First-principles data

Calculations on trigonal Cs6OTeS [P3m1, #156] with PBEsol (remark: doubtful) yield a hole effective mass (harmonic mean over directions) of 1.236 m0. With r²SCAN, we obtain for monoclinic BaPbHfZrO6 [Cm, #8] a hole effective mass (harmonic mean over directions) of 1.182 m0, a frequency of the highest optical mode at Γ in the computed cell of 807.0 cm^-1 and a formation energy referenced to the Imm2 phases of BaPbHf2O6 and BaPbZr2O6 of -0.118 meV atom⁻¹. With r²SCAN, we obtain for monoclinic Sr2P2O7 (strontium pyrophosphate) [C2/m, #12] (remark: doubtful) a hole effective mass (harmonic mean over directions) of 2.755 m0. Calculations on orthorhombic Zn3SeTe2 [Imm2, #44] with MS-B86bl yield a hole effective mass (harmonic mean over directions) of 0.219 m0. With PBEsol, we obtain for MgHgTe2 [Pmn21] a hole effective mass (harmonic mean over directions) of 0.401 m0, an arithmetic mean of the Voigt and Reuss shear moduli of 12.66 GPa, a Hill-averaged Young's modulus of 34.24 GPa, an isotropic Poisson ratio (VRH) of 0.352 and a polycrystalline longitudinal sound velocity of 3.073 km s⁻¹. Calculations on monoclinic Cd4BrCl7 [Pm, #6] with HSE06+D3(BJ) (remark: doubtful) yield a hole effective mass (harmonic mean over directions) of 1.237 m0. With v2-sregTM, we obtain for monoclinic Li2B2STe2Se [C2, #5] a hole effective mass (harmonic mean over directions) of 0.364 m0. Calculations on Cs2TeN2 [R-3m] with MS-PBEl yield a hole effective mass (harmonic mean over directions) of 2.119 m0. With r²SCAN, we obtain for monoclinic Mg2Nb2Se7 [C2/m, #12] a hole effective mass (harmonic mean over directions) of 0.477 m0. Calculations on rhombohedral CaSb2TiO6 [R3, #146] with PBEsol+U yield a hole effective mass (harmonic mean over directions) of 3.389 m0. Calculations on rhombohedral GeSbS3 [R-3, #148] with r²SCAN+D3(BJ) yield a hole effective mass (harmonic mean over directions) of 0.867 m0. Calculations on monoclinic Cs2LaBiTe4 [P2/m, #10] with PBEsol yield a hole effective mass (harmonic mean over directions) of 0.539 m0, an arithmetic mean of the Voigt and Reuss shear moduli of 13.95 GPa, a Hill-averaged Young's modulus of 35.67 GPa, an isotropic Poisson ratio (VRH) of 0.279 and a polycrystalline longitudinal sound velocity of 2.820 km s⁻¹.